Sc7C2Cl10 in C2/m, monoclinic by r2SCAN -> net spin moment 0.00 μB per atom
Ni3S8 in R-3, rhombohedral by r2SCAN -> net spin moment 0.10 μB per atom
V2IrAl in F-43m, cubic by r2SCAN -> net spin moment 0.50 μB per atom
Mn5Co6Ru in Cmmm, orthorhombic by r2SCAN -> net spin moment 2.10 μB per atom
Sr3RhO6 in R-3, rhombohedral by r2SCAN -> net spin moment 0.00 μB per atom
HfV6Ga6 in Immm, orthorhombic by r2SCAN -> net spin moment 0.06 μB per atom
Co4SnSe8 in F-43m, cubic by r2SCAN -> net spin moment 0.00 μB per atom
CaY8 in I4/mmm, tetragonal by r2SCAN -> net spin moment 0.00 μB per atom
LiAg2F4 in Fddd, orthorhombic by r2SCAN -> net spin moment 0.14 μB per atom
Y6C3S in P21/m by r2SCAN -> net spin moment 0.01 μB per atom
La3Co7Cu2 in R-3m by r2SCAN -> net spin moment 0.00 μB per atom
Ni4Ta2O9 in P-3c1, trigonal by r²SCAN+U -> net spin moment 0.00 μB per atom